Relaxed structures from a DFT study of Be on Al's site in AlAs (F-43m)

They can include metastable forms and reference structures, such as a clean host or a free molecule. Learned potentials proposed many of the starting structures, and made any amorphous part.

A periodic cell (Al127As128Be, charge -1), relaxed in HSE06:
256
Lattice="-11.3653 11.3653 11.3653 11.3653 -11.3653 11.3653 11.3653 11.3653 -11.3653" pbc="T T T"
Al 11.392 8.571 -8.571
Al 8.57 11.392 -8.57
As 7.105 7.106 -7.106
As 12.779 7.12 -7.12
As 9.947 9.947 -7.117
As 7.12 12.779 -7.12
Al 5.685 5.685 -5.685
Al 11.369 5.695 -5.695
Al 8.532 8.532 -5.695
Al 5.694 11.369 -5.694
As 7.1 4.261 -4.261
As 12.785 4.267 -4.267
As 4.261 7.101 -4.261
As 9.944 7.106 -4.266
As 7.106 9.944 -4.266
As 4.267 12.786 -4.267
Al 5.673 2.841 -2.841
Al 11.366 2.844 -2.844
Al 17.059 2.833 -2.833
Al 2.841 5.673 -2.841
Al 8.523 5.684 -2.845
Al 14.209 5.681 -2.842
Al 5.684 8.524 -2.845
Al 11.367 8.525 -2.845
Al 2.844 11.367 -2.844
Al 8.525 11.367 -2.846
Al 5.681 14.21 -2.842
Al 2.833 17.059 -2.833
As 7.098 1.42 -1.42
As 12.786 1.422 -1.422
As 18.482 1.419 -1.419
As 4.245 4.245 -1.414
As 9.943 4.262 -1.422
As 15.63 4.26 -1.421
As 1.42 7.099 -1.42
As 7.098 7.098 -1.421
As 12.786 7.103 -1.421
As 4.262 9.944 -1.422
As 9.944 9.944 -1.422
As 1.421 12.786 -1.422
As 7.103 12.787 -1.422
As 4.26 15.631 -1.421
As 1.419 18.482 -1.419
As 1.328 1.328 -1.329
Be -0.001 0 0
Al 5.667 0 0
Al 11.365 0 0
Al 17.063 0 0
Al 2.795 2.794 -0.026
Al 8.52 2.84 -0.002
Al 14.21 2.84 0.002
Al 0 5.667 0
Al 5.671 5.671 -0.004
Al 11.365 5.683 0
Al 2.84 8.52 -0.002
Al 8.521 8.521 -0.002
Al 0 11.365 0
Al 5.683 11.365 0
Al 2.84 14.21 0.002
Al 0 17.063 0
As 1.329 -1.328 1.329
As -1.329 1.329 1.329
As 7.098 -1.42 1.42
As 12.786 -1.422 1.422
As 18.482 -1.418 1.418
As 4.249 1.419 1.419
As 9.944 1.422 1.422
As 15.632 1.42 1.42
As 1.419 4.249 1.419
As 7.1 4.26 1.421
As 12.786 4.262 1.421
As -1.42 7.098 1.42
As 4.26 7.1 1.421
As 9.943 7.103 1.421
As 1.421 9.944 1.422
As 7.103 9.944 1.421
As -1.422 12.787 1.422
As 4.262 12.786 1.421
As 1.42 15.632 1.42
As -1.418 18.482 1.418
Al 5.673 -2.841 2.841
Al 11.367 -2.844 2.845
Al 17.06 -2.833 2.833
Al 2.795 -0.025 2.795
Al 8.52 -0.002 2.841
Al 14.211 0.002 2.84
Al -0.026 2.796 2.796
Al 5.671 2.834 2.834
Al 11.364 2.844 2.844
Al 17.058 2.841 2.841
Al -2.841 5.673 2.841
Al 2.833 5.671 2.833
Al 8.521 5.681 2.842
Al 14.207 5.684 2.845
Al -0.002 8.52 2.84
Al 5.681 8.521 2.841
Al 11.363 8.525 2.845
Al -2.845 11.367 2.844
Al 2.844 11.364 2.844
Al 8.525 11.364 2.845
Al 0.001 14.211 2.84
Al 5.683 14.207 2.845
Al -2.833 17.06 2.833
Al 2.84 17.058 2.841
As 4.245 -1.414 4.245
As 1.419 1.419 4.249
As -1.414 4.246 4.245
As 7.1 -4.261 4.261
As 12.785 -4.267 4.267
As 9.944 -1.422 4.263
As 15.631 -1.421 4.26
As 7.1 1.421 4.26
As 12.787 1.421 4.262
As 4.26 4.26 4.26
As 9.945 4.267 4.267
As 15.63 4.261 4.261
As -4.262 7.101 4.261
As 1.421 7.1 4.26
As 7.104 7.104 4.265
As 12.786 7.105 4.265
As -1.422 9.944 4.262
As 4.267 9.945 4.267
As 9.945 9.945 4.266
As -4.268 12.786 4.267
As 1.421 12.787 4.262
As 7.105 12.786 4.265
As -1.421 15.631 4.26
As 4.261 15.63 4.261
Al 5.685 -5.685 5.685
Al 11.369 -5.695 5.695
Al 2.841 -2.841 5.673
Al 8.524 -2.845 5.684
Al 14.21 -2.841 5.681
Al 0 0 5.667
Al 5.671 -0.004 5.671
Al 11.365 0 5.683
Al -2.841 2.841 5.673
Al 2.833 2.833 5.672
Al 8.52 2.841 5.682
Al 14.207 2.845 5.684
Al -5.685 5.685 5.685
Al -0.004 5.671 5.671
Al 5.68 5.68 5.68
Al 11.361 5.694 5.694
Al -2.845 8.524 5.684
Al 2.841 8.521 5.682
Al 8.524 8.525 5.692
Al -5.695 11.369 5.695
Al -0.001 11.365 5.683
Al 5.694 11.361 5.694
Al -2.842 14.21 5.681
Al 2.844 14.207 5.684
As 7.105 -7.105 7.105
As 12.779 -7.12 7.121
As 4.261 -4.261 7.101
As 9.944 -4.266 7.106
As 1.42 -1.42 7.099
As 7.098 -1.421 7.099
As 12.787 -1.421 7.103
As -1.42 1.42 7.098
As 4.26 1.421 7.1
As 9.944 1.421 7.103
As -4.261 4.261 7.101
As 1.421 4.26 7.1
As 7.104 4.264 7.104
As 12.786 4.265 7.105
As -7.106 7.105 7.105
As -1.421 7.098 7.098
As 4.264 7.104 7.104
As 9.951 7.12 7.12
As -4.266 9.944 7.106
As 1.421 9.944 7.103
As 7.12 9.951 7.12
As -7.121 12.779 7.121
As -1.422 12.787 7.103
As 4.265 12.786 7.105
Al 8.532 -5.695 8.533
Al 5.683 -2.845 8.524
Al 11.367 -2.845 8.525
Al 2.84 -0.002 8.52
Al 8.521 -0.001 8.522
Al -0.002 2.84 8.52
Al 5.681 2.842 8.521
Al 11.364 2.845 8.525
Al -2.845 5.684 8.524
Al 2.842 5.682 8.521
Al 8.524 5.692 8.524
Al -5.695 8.532 8.532
Al -0.002 8.521 8.521
Al 5.692 8.525 8.524
Al -2.846 11.367 8.526
Al 2.845 11.364 8.525
Al 11.391 -8.571 8.57
Al 11.339 8.57 8.57
Al 8.57 11.339 8.57
Al -8.571 11.391 8.57
As 9.947 -7.117 9.947
As 7.105 -4.266 9.944
As 4.262 -1.421 9.944
As 9.944 -1.422 9.944
As 1.421 1.422 9.944
As 7.103 1.421 9.944
As -1.422 4.263 9.944
As 4.267 4.267 9.945
As 9.945 4.267 9.945
As -4.266 7.105 9.945
As 1.421 7.103 9.944
As -7.117 9.946 9.947
As -1.422 9.944 9.944
As 4.266 9.945 9.945
As 7.12 7.12 9.951
As 10.036 10.037 10.036
Al 8.57 8.57 11.339
Al 8.57 -8.57 11.392
Al 5.694 -5.694 11.369
Al 2.844 -2.844 11.367
Al 8.525 -2.846 11.367
Al 0 0 11.365
Al 5.683 0 11.366
Al -2.845 2.844 11.367
Al 2.844 2.844 11.364
Al 8.525 2.845 11.364
Al -5.695 5.694 11.369
Al 0 5.683 11.366
Al 5.695 5.695 11.361
Al -2.846 8.525 11.367
Al 2.845 8.525 11.364
Al -8.57 8.57 11.392
As 7.12 -7.12 12.779
As 4.267 -4.267 12.786
As 1.421 -1.421 12.787
As 7.103 -1.422 12.787
As -1.422 1.422 12.787
As 4.262 1.422 12.787
As -4.267 4.267 12.786
As 1.421 4.262 12.787
As 7.105 4.266 12.786
As -7.12 7.12 12.779
As -1.422 7.103 12.787
As 4.265 7.105 12.786
Al 5.681 -2.842 14.21
Al 2.84 0.002 14.211
Al 0.001 2.84 14.211
Al 5.684 2.845 14.207
Al -2.842 5.682 14.21
Al 2.844 5.684 14.207
As 4.259 -1.421 15.631
As 1.419 1.42 15.632
As -1.421 4.26 15.631
As 4.261 4.261 15.63
Al 2.833 -2.834 17.059
Al 0 0 17.063
Al -2.834 2.833 17.06
Al 2.84 2.841 17.058
As 1.419 -1.419 18.481
As -1.419 1.419 18.482

A periodic cell (Al127As128Be, charge -1), relaxed in DD-r2SCAN (12.1% exact exchange):
256
Lattice="-11.3351 11.3351 11.3351 11.3351 -11.3351 11.3351 11.3351 11.3351 -11.3351" pbc="T T T"
Al 11.36 8.546 -8.546
Al 8.545 11.36 -8.546
As 7.085 7.086 -7.085
As 12.745 7.1 -7.1
As 9.919 9.92 -7.096
As 7.1 12.745 -7.1
Al 5.669 5.67 -5.669
Al 11.338 5.679 -5.678
Al 8.508 8.509 -5.679
Al 5.678 11.339 -5.678
As 12.751 4.256 -4.255
As 9.917 7.086 -4.253
As 7.086 9.918 -4.253
As 4.255 12.751 -4.255
As 7.081 4.25 -4.249
As 4.249 7.082 -4.249
Al 5.657 2.833 -2.832
Al 11.336 2.836 -2.836
Al 17.013 2.826 -2.826
Al 2.832 5.658 -2.833
Al 8.5 5.669 -2.836
Al 14.171 5.667 -2.834
Al 5.668 8.501 -2.836
Al 11.336 8.502 -2.837
Al 2.836 11.336 -2.836
Al 8.502 11.337 -2.837
Al 5.666 14.172 -2.834
Al 2.825 17.014 -2.826
As 7.08 1.416 -1.416
As 12.752 1.418 -1.417
As 18.431 1.415 -1.415
As 4.234 4.235 -1.41
As 15.588 4.249 -1.417
As 9.917 4.251 -1.417
As 1.416 7.08 -1.416
As 7.079 7.08 -1.416
As 12.752 7.084 -1.417
As 4.25 9.918 -1.417
As 9.917 9.917 -1.417
As 1.417 12.753 -1.417
As 7.084 12.753 -1.417
As 4.248 15.589 -1.417
As 1.414 18.432 -1.415
As 1.33 1.33 -1.33
Be -0.001 0 0
Al 5.652 0 0
Al 11.334 0 0
Al 17.017 0 0
Al 2.788 2.789 -0.025
Al 8.497 2.833 -0.001
Al 14.172 2.833 0.002
Al -0.001 5.653 0
Al 5.656 5.657 -0.003
Al 11.334 5.668 0
Al 2.832 8.497 -0.001
Al 8.498 8.499 -0.001
Al -0.001 11.335 0
Al 5.667 11.335 0
Al 2.832 14.173 0.002
Al -0.001 17.018 0
As 1.33 -1.33 1.331
As -1.331 1.33 1.331
As 7.08 -1.416 1.416
As 12.752 -1.418 1.418
As 18.431 -1.415 1.415
As 4.238 1.415 1.415
As 9.917 1.418 1.418
As 15.589 1.416 1.416
As 1.415 4.239 1.415
As 7.081 4.249 1.418
As 12.752 4.251 1.418
As -1.417 7.08 1.416
As 4.248 7.081 1.418
As 9.917 7.084 1.418
As 1.417 9.918 1.418
As 7.084 9.918 1.418
As -1.418 12.753 1.418
As 4.25 12.753 1.418
As 1.416 15.59 1.416
As -1.416 18.432 1.415
Al 5.657 -2.833 2.833
Al 11.336 -2.836 2.837
Al 17.013 -2.826 2.826
Al 2.788 -0.025 2.789
Al 8.497 -0.001 2.833
Al 14.172 0.001 2.833
Al -0.026 2.789 2.789
Al 5.656 2.826 2.826
Al 11.333 2.836 2.837
Al 17.012 2.833 2.833
Al -2.834 5.658 2.833
Al 2.825 5.656 2.826
Al 8.498 5.667 2.835
Al 14.169 5.669 2.837
Al -0.002 8.497 2.833
Al 5.666 8.498 2.835
Al 11.333 8.502 2.838
Al -2.837 11.336 2.837
Al 2.836 11.334 2.837
Al 8.502 11.334 2.838
Al 0.001 14.173 2.833
Al 5.668 14.17 2.837
Al -2.827 17.014 2.826
Al 2.832 17.013 2.833
As 7.081 -4.249 4.25
As 4.234 -1.41 4.235
As 15.588 -1.417 4.249
As 1.414 1.415 4.239
As 7.081 1.418 4.249
As -1.411 4.235 4.235
As 4.249 4.249 4.25
As 15.588 4.249 4.25
As -4.25 7.082 4.25
As 1.417 7.081 4.249
As -1.418 15.589 4.249
As 4.249 15.589 4.25
As 12.751 -4.255 4.256
As 9.917 -1.417 4.251
As 12.752 1.418 4.251
As 9.918 4.256 4.256
As 7.085 7.086 4.254
As 12.752 7.086 4.254
As -1.418 9.918 4.251
As 4.255 9.919 4.256
As 9.918 9.919 4.255
As -4.256 12.751 4.256
As 1.417 12.753 4.251
As 7.086 12.753 4.254
Al 5.669 -5.669 5.67
Al 11.338 -5.679 5.679
Al 2.832 -2.833 5.658
Al 8.5 -2.837 5.669
Al 14.171 -2.834 5.667
Al -0.001 0 5.653
Al 5.656 -0.003 5.657
Al 11.334 0 5.668
Al -2.834 2.833 5.658
Al 2.825 2.826 5.657
Al 8.498 2.835 5.667
Al 14.169 2.837 5.669
Al -5.67 5.67 5.67
Al -0.004 5.656 5.657
Al 5.665 5.666 5.666
Al 11.331 5.679 5.679
Al -2.837 8.501 5.669
Al 2.834 8.498 5.667
Al 8.502 8.502 5.678
Al -5.679 11.338 5.679
Al -0.001 11.335 5.668
Al 5.678 11.332 5.679
Al -2.835 14.172 5.667
Al 2.836 14.17 5.669
As 7.085 -7.086 7.086
As 12.745 -7.1 7.101
As 9.917 -4.254 7.087
As 4.249 -4.249 7.082
As 1.415 -1.416 7.081
As 7.079 -1.416 7.08
As 12.752 -1.418 7.085
As -1.417 1.416 7.08
As 4.248 1.418 7.082
As 9.917 1.418 7.085
As -4.25 4.249 7.082
As 1.417 4.249 7.082
As 7.085 4.254 7.086
As 12.752 4.254 7.087
As -7.087 7.086 7.086
As -1.417 7.08 7.08
As 4.253 7.086 7.086
As 9.924 7.1 7.101
As -4.254 9.918 7.087
As 1.417 9.918 7.085
As 7.1 9.925 7.101
As -7.101 12.745 7.101
As -1.418 12.753 7.085
As 4.253 12.753 7.087
Al 11.36 -8.546 8.546
Al 8.508 -5.679 8.509
Al 5.668 -2.837 8.501
Al 11.336 -2.838 8.503
Al 2.832 -0.001 8.498
Al 8.498 -0.001 8.499
Al -0.002 2.833 8.498
Al 5.666 2.835 8.499
Al 11.333 2.838 8.503
Al -2.837 5.669 8.501
Al 2.834 5.667 8.499
Al 8.502 5.678 8.503
Al -5.68 8.509 8.509
Al -0.002 8.499 8.499
Al 5.677 8.502 8.503
Al 11.309 8.546 8.546
Al -2.838 11.336 8.503
Al 2.837 11.334 8.503
Al 8.545 11.31 8.546
Al -8.547 11.36 8.546
As 9.919 -7.097 9.92
As 7.086 -4.254 9.918
As 4.25 -1.417 9.918
As 9.917 -1.417 9.918
As 1.417 1.418 9.918
As 7.084 1.418 9.918
As -1.418 4.251 9.918
As 4.255 4.256 9.919
As 9.918 4.255 9.919
As -4.254 7.086 9.918
As 1.417 7.084 9.918
As 7.1 7.1 9.925
As -7.097 9.92 9.92
As -1.418 9.917 9.918
As 4.254 9.919 9.919
As 10.004 10.005 10.005
Al 5.678 -5.679 11.339
Al 2.836 -2.836 11.337
Al 8.502 -2.838 11.337
Al -0.001 0 11.335
Al 5.667 0 11.335
Al -2.837 2.836 11.337
Al 2.836 2.836 11.334
Al 8.502 2.838 11.334
Al -5.679 5.679 11.339
Al -0.001 5.668 11.335
Al 5.678 5.679 11.332
Al -2.838 8.502 11.337
Al 2.837 8.502 11.334
Al 8.545 8.546 11.31
Al 8.546 -8.546 11.361
Al -8.547 8.546 11.361
As 7.1 -7.1 12.746
As -7.101 7.1 12.746
As 4.255 -4.255 12.752
As 1.417 -1.418 12.753
As 7.084 -1.418 12.753
As -1.418 1.418 12.753
As 4.25 1.418 12.753
As -4.256 4.256 12.752
As 1.417 4.251 12.753
As 7.086 4.254 12.753
As -1.418 7.084 12.753
As 4.253 7.086 12.753
Al 5.666 -2.834 14.172
Al 2.832 0.001 14.173
Al 0.001 2.833 14.173
Al 5.668 2.837 14.17
Al -2.835 5.667 14.172
Al 2.836 5.669 14.17
As 4.248 -1.418 15.589
As 1.415 1.416 15.59
As -1.418 4.249 15.589
As 4.249 4.249 15.589
Al 2.825 -2.826 17.014
Al -0.001 0 17.018
Al -2.827 2.826 17.014
Al 2.832 2.833 17.013
As 1.414 -1.415 18.432
As -1.416 1.415 18.432

A periodic cell (Al127As128Be, charge -1), relaxed in r2SCAN:
256
Lattice="-11.3575 11.3575 11.3575 11.3575 -11.3575 11.3575 11.3575 11.3575 -11.3575" pbc="T T T"
Al 11.383 8.563 -8.563
Al 8.563 11.383 -8.563
As 7.099 7.1 -7.1
As 12.77 7.115 -7.114
As 9.939 9.94 -7.111
As 7.114 12.77 -7.114
Al 5.68 5.681 -5.681
Al 11.36 5.69 -5.69
Al 8.525 8.526 -5.69
Al 5.689 11.361 -5.69
As 7.095 4.258 -4.258
As 12.776 4.264 -4.264
As 4.257 7.096 -4.258
As 9.936 7.1 -4.262
As 7.1 9.937 -4.262
As 4.263 12.777 -4.264
Al 5.668 2.839 -2.838
Al 11.358 2.842 -2.842
Al 17.047 2.832 -2.831
Al 2.838 5.669 -2.838
Al 8.517 5.68 -2.842
Al 14.199 5.678 -2.84
Al 5.679 8.518 -2.842
Al 11.358 8.519 -2.843
Al 2.841 11.359 -2.842
Al 8.519 11.359 -2.843
Al 5.677 14.2 -2.84
Al 2.831 17.048 -2.831
As 7.093 1.419 -1.419
As 12.777 1.421 -1.42
As 18.468 1.418 -1.417
As 4.242 4.243 -1.413
As 9.936 4.259 -1.42
As 15.619 4.257 -1.42
As 1.418 7.094 -1.418
As 7.093 7.094 -1.419
As 12.777 7.098 -1.42
As 4.259 9.937 -1.42
As 9.936 9.937 -1.42
As 1.42 12.778 -1.42
As 7.098 12.778 -1.42
As 4.257 15.62 -1.42
As 1.417 18.469 -1.417
As 1.331 1.332 -1.331
Be -0.001 0 0
Al 5.663 0 0
Al 11.357 0 0
Al 17.051 0 0
Al 2.794 2.794 -0.025
Al 8.513 2.838 -0.001
Al 14.2 2.838 0.002
Al -0.001 5.664 0
Al 5.667 5.668 -0.003
Al 11.357 5.679 0
Al 2.838 8.514 -0.001
Al 8.515 8.516 -0.001
Al -0.001 11.358 0
Al 5.678 11.358 0
Al 2.838 14.201 0.002
Al -0.001 17.051 0
As 1.331 -1.332 1.332
As -1.332 1.332 1.332
As 7.093 -1.419 1.419
As 12.777 -1.42 1.421
As 18.468 -1.418 1.418
As 4.246 1.418 1.418
As 9.936 1.421 1.421
As 15.62 1.419 1.419
As 1.417 4.247 1.418
As 7.095 4.257 1.421
As 12.777 4.259 1.421
As -1.419 7.094 1.419
As 4.257 7.095 1.421
As 9.937 7.098 1.421
As 1.42 9.937 1.421
As 7.098 9.937 1.421
As -1.421 12.778 1.421
As 4.259 12.778 1.421
As 1.418 15.621 1.419
As -1.418 18.469 1.418
Al 5.668 -2.839 2.839
Al 11.358 -2.842 2.842
Al 17.047 -2.831 2.832
Al 2.794 -0.025 2.795
Al 8.514 -0.001 2.839
Al 14.2 0.002 2.839
Al -0.026 2.794 2.795
Al 5.667 2.832 2.832
Al 11.356 2.842 2.842
Al 17.046 2.839 2.839
Al -2.839 5.669 2.839
Al 2.831 5.667 2.832
Al 8.514 5.678 2.84
Al 14.197 5.68 2.843
Al -0.002 8.514 2.839
Al 5.677 8.515 2.84
Al 11.355 8.519 2.844
Al -2.843 11.359 2.842
Al 2.841 11.356 2.842
Al 8.519 11.356 2.844
Al 0.001 14.201 2.839
Al 5.679 14.198 2.843
Al -2.832 17.048 2.832
Al 2.838 17.046 2.839
As 4.243 -1.413 4.243
As 1.417 1.418 4.247
As -1.413 4.243 4.243
As 7.095 -4.258 4.258
As 12.776 -4.264 4.264
As 9.936 -1.42 4.26
As 15.619 -1.42 4.258
As 7.095 1.42 4.258
As 12.777 1.42 4.26
As 4.257 4.257 4.258
As 9.938 4.264 4.264
As 15.619 4.258 4.258
As -4.258 7.096 4.258
As 1.42 7.095 4.258
As 7.099 7.1 4.262
As 12.777 7.1 4.263
As -1.421 9.937 4.26
As 4.263 9.939 4.264
As 9.938 9.939 4.264
As -4.265 12.777 4.264
As 1.42 12.778 4.26
As 7.1 12.778 4.263
As -1.421 15.62 4.258
As 4.257 15.619 4.258
Al 5.68 -5.681 5.681
Al 11.36 -5.69 5.69
Al 2.838 -2.839 5.669
Al 8.517 -2.842 5.68
Al 14.199 -2.84 5.678
Al -0.001 0 5.664
Al 5.667 -0.004 5.668
Al 11.357 0 5.679
Al -2.839 2.839 5.669
Al 2.831 2.831 5.668
Al 8.514 2.84 5.678
Al 14.197 2.843 5.68
Al -5.682 5.681 5.681
Al -0.004 5.668 5.668
Al 5.676 5.677 5.677
Al 11.353 5.69 5.69
Al -2.843 8.518 5.68
Al 2.839 8.515 5.678
Al 8.518 8.519 5.689
Al -5.691 11.361 5.69
Al -0.001 11.358 5.679
Al 5.689 11.354 5.69
Al -2.841 14.2 5.678
Al 2.842 14.198 5.68
As 7.099 -7.1 7.1
As 12.77 -7.114 7.115
As 4.257 -4.258 7.096
As 9.937 -4.262 7.101
As 1.418 -1.419 7.094
As 7.093 -1.419 7.094
As 12.777 -1.42 7.099
As -1.419 1.419 7.094
As 4.257 1.42 7.096
As 9.937 1.42 7.099
As -4.258 4.258 7.096
As 1.42 4.257 7.096
As 7.099 4.262 7.1
As 12.777 4.262 7.101
As -7.101 7.1 7.1
As -1.42 7.094 7.094
As 4.261 7.1 7.1
As 9.944 7.115 7.115
As -4.263 9.937 7.101
As 1.42 9.937 7.099
As 7.114 9.945 7.115
As -7.115 12.771 7.115
As -1.421 12.778 7.098
As 4.262 12.778 7.101
Al 8.525 -5.69 8.526
Al 5.679 -2.843 8.518
Al 11.358 -2.843 8.52
Al 2.838 -0.001 8.515
Al 8.515 -0.001 8.516
Al -0.002 2.838 8.515
Al 5.677 2.84 8.515
Al 11.355 2.843 8.52
Al -2.843 5.68 8.518
Al 2.839 5.678 8.515
Al 8.518 5.689 8.519
Al -5.691 8.526 8.526
Al -0.002 8.516 8.516
Al 5.688 8.519 8.519
Al -2.844 11.359 8.52
Al 2.843 11.356 8.52
Al 11.382 -8.563 8.564
Al 11.331 8.563 8.564
Al 8.563 11.332 8.563
Al -8.564 11.383 8.564
As 9.939 -7.111 9.94
As 7.1 -4.262 9.938
As 4.259 -1.42 9.938
As 9.936 -1.42 9.937
As 1.42 1.421 9.938
As 7.098 1.42 9.938
As -1.421 4.259 9.937
As 4.263 4.264 9.939
As 9.938 4.264 9.939
As -4.263 7.1 9.938
As 1.42 7.098 9.938
As 7.114 7.115 9.945
As -7.112 9.94 9.94
As -1.421 9.937 9.937
As 4.263 9.939 9.939
As 10.025 10.026 10.026
Al 8.563 8.563 11.332
Al 8.563 -8.563 11.383
Al 5.689 -5.69 11.361
Al 2.841 -2.842 11.359
Al 8.519 -2.843 11.359
Al -0.001 0 11.358
Al 5.678 0 11.358
Al -2.843 2.842 11.359
Al 2.841 2.842 11.357
Al 8.519 2.843 11.356
Al -5.691 5.69 11.361
Al -0.001 5.679 11.358
Al 5.689 5.69 11.354
Al -2.844 8.519 11.359
Al 2.843 8.519 11.356
Al -8.564 8.563 11.383
As 7.114 -7.114 12.771
As 4.263 -4.264 12.777
As 1.42 -1.421 12.778
As 7.098 -1.42 12.778
As -1.421 1.421 12.778
As 4.259 1.42 12.778
As -4.265 4.264 12.777
As 1.42 4.259 12.778
As 7.1 4.262 12.778
As -7.115 7.115 12.771
As -1.421 7.098 12.778
As 4.262 7.1 12.778
Al 5.677 -2.84 14.2
Al 2.838 0.001 14.201
Al 0.001 2.838 14.201
Al 5.679 2.843 14.198
Al -2.841 5.678 14.2
Al 2.842 5.68 14.198
As 4.257 -1.42 15.62
As 1.418 1.419 15.621
As -1.421 4.257 15.62
As 4.257 4.258 15.62
Al 2.831 -2.831 17.048
Al -2.832 2.832 17.048
Al 2.838 2.839 17.046
Al -0.001 0 17.052
As 1.417 -1.418 18.469
As -1.418 1.418 18.469
